First-principles data

We ran HSE06-D3(BJ)//r²SCAN+rVV10 with a CCSD(T) cluster correction on the etch step (*O)3SiF + HBr(g) → (*O)2SiBrF + *OH (HBr breaking the Si-O back bond) on OH-terminated SiO<sub>2</sub>(101) (α-cristobalite, single silanols, 4.9 OH nm⁻²) (simulation cell of 1.63 nm²) (remark: not checked against measurements) and found that its pre-reaction adsorption energy (negative = favorable) is -0.35 eV and its reaction energy ΔE<sub>r</sub> (product relative to isolated reactants) is 1.01 eV.
We ran RPBE//r²SCAN+rVV10 on the reaction GeCl4(g) → GeCl3* + Cl* (dissociative adsorption) at two bonded surface atoms (bare Si and bare Si) on otherwise hydrogen-covered silicon (110) surface (A = 1.25 nm² per surface cell) (remark: not checked against measurements) and found that its adsorption energy prior to reaction, negative for binding is 0.23 eV and its ΔE<sub>rxn</sub> from the separated reactants to the product is -1.75 eV.